atomic H adsorbed as a layer on the Ni- and Si-terminated (010) face of NiSi (b < a < c, H coverage 10.4 nm⁻²) was studied in r²SCAN+rVV10 on rescaled rev-vdW-DF2 geometries (remark: the same calculation in rev-vdW-DF2 missed its lab check on pure metals), where its average adsorption energy per hydrogen atom relative to ½ H<sub>2</sub>(g), exothermic adsorption negative equals -0.45 eV.